Task: estimate the DFT-r2SCAN result for NbGeO4 [Cmmm, no. 65].
Answer: formation energy -2.34 eV per atom

Q: What does DFT-r2SCAN give for Sc2Rh4ZnAl [P4/mmm, no. 123]?
A: The formation energy is -1.01 eV per atom.

Q: What does PET-OMAD-S (machine-learned potential) give for In5N2Sb3 [Imm2] (+0.8% uniaxial strain along [010])?
A: The total energy per atom referenced to zero strain is 0.327 meV per atom and the uniaxial stress (+ tensile, − compressive) is 0.581 GPa.

Task: estimate the DFT-r2SCAN result for Fe2Pd2Ni3 [C2/m, no. 12].
Answer: magnetic moment per atom 1.26 Bohr magnetons per atom

Q: What does MACE-MPA-0 (machine-learned potential) give for CaLa2ZrO6 [R-3, no. 148]?
A: The B_0 is 86 GPa.

Task: estimate the OFR2 result for MnCo2Pb [Fm-3m, no. 225] (lattice fixed to that of MnCo2Sn).
Answer: near-Fermi-level density of states (DOS, window half-width ≈ 0.2 eV) 0.348 states/eV per atom, average electron speed at the Fermi level 5.542 10⁵ m/s, spin polarisation of the electronic states near the Fermi level 61.77 % and highest spin magnetic moment among all atomic sites 3.253 Bohr magnetons

Task: estimate the DFT-r2SCAN result for AgZn2GaS4 [C2, no. 5].
Answer: energy relative to the I-42m ordering 12.43 meV per atom

Q: What does HSE12s+SOC give for PdNiPtSi2 [Pmc21, no. 26]?
A: The near-Fermi-level density of states (DOS, window half-width ≈ 0.2 eV) is 0.108 states/eV per atom.